Computed values

With rev-vdW-DF2, we obtain for the sublimation W4Cl16S4(s) → W4Cl16S4(g) (molecular crystal, space group P21/c, 2 formula units per primitive cell) (remark: this method missed its lab check on differences between like compounds; probably too high, as the crystal has no thermal expansion or disorder) an entropy of sublimation at 298 K and 1 bar of 333 J/(mol K).
With LC-ωPBE, we obtain for near-interface trivalent silicon (two N back bonds, one O back bond), Si₂N₂O on Si(001) (3.5 Å into the amorphous Si2N2O from interface 1, total charge 0, reaction: Si• + H2O → Si-OH + H) (remark: one path at one site in one model; the released atom ends up bonded, not free; not checked against measurements) an initial-state energy relative to the isolated neutral dangling bond and gas-phase H₂O of 0.04 eV, an ETS relative to neutral DB + H₂O(g) of 1.24 eV and a final-state energy, EFS, with the bare neutral dangling bond and H₂O in the gas phase as the energy zero of 0.01 eV.
With GGA-PBEsol, we obtain for Pca2₁ ZrO₂ with 12.5% Sn on the cation sites (stress-free, one Zr₂₈Sn₄O₆₄ SQS, homogeneous ferroelectric reversal, oxygen shifting across the cation planes via the Pbcm phase) (remark: not checked against measurements) a switching barrier Eb of 134.3 meV per formula unit, a total energy change on polarization reversal with the dopant configuration frozen of 0.3 meV per formula unit and a Ps along c (ΔP/2) of 70.8 μC/cm².
With HSE06 (relaxed in HSE06), we obtain for the Cl-for-O substitution in amorphous In-Zn oxide with 1 In to every 2 Zn (at an O site originally bonded to Zn at 2.02 Å, In at 2.09 Å, In at 2.13 Å, Zn at 2.22 Å, Fermi level at the conduction band minimum, against ½Cl2 and ½O2) (remark: a learned potential made the glass; not checked against measurements; one site in one model; may include the glass's own relaxation) a formation energy in charge state +1 of 1.64 eV.
With detailed balance with unit sticking on optB88-vdW//rev-vdW-DF2, we obtain for adsorbed CH₃CH₂CH₃ on the Si-terminated (011) facet of IrSi (axes chosen so that b < a < c) (remark: the same calculation in rev-vdW-DF2 missed its lab check on binding energies) a base-10 logarithm of the desorption rate constant in s⁻¹ at 200 °C of 10.9, a base-10 logarithm of the desorption rate constant in s⁻¹ at 300 °C of 11.6 and a base-10 logarithm of the desorption rate constant in s⁻¹ at 400 °C of 12.0.
With rev-vdW-DF2, we obtain for Ag_Se in free-standing monolayer 2H-MoSe₂ (remark: not checked against measurements) a formation energy when neutral (from fcc Ag and solid Se) of 3.07 eV.
With r²SCAN+rVV10//rev-vdW-DF2, we obtain for V4Zn5 in I4/mmm (remark: not checked against measurements) a temperature-dependent free energy of formation evaluated at 200 °C in the harmonic approximation of -0.056 eV/atom, a temperature-dependent free energy of formation evaluated at 300 °C in the harmonic approximation of -0.050 eV/atom and a temperature-dependent free energy of formation evaluated at 400 °C in the harmonic approximation of -0.044 eV/atom.
With r²SCAN, we obtain for an O atom (bonded to 1 In and 2 Ga; 2.82 Å from the defect) at interstitial H (charge -1; as H on metal; nearest metals Ga at 1.6 Å, Zn at 2.5 Å, Ga at 2.7 Å, In at 2.9 Å and In at 3.3 Å) in amorphous In-Ga-Zn oxide (In:Ga:Zn = 1:4:1) (remark: not checked against measurements; a learned potential made the glass; usually not the lowest form at this charge; without the cell's charged background, about 0.2 eV higher per unit of positive charge; with the core hole its sign may differ) a ΔEB(O 1s, initial state) with respect to the pristine-film O average of -0.45 eV and an O 1s binding energy shift in the initial-state approximation, relative to the same atom without the defect of -0.30 eV.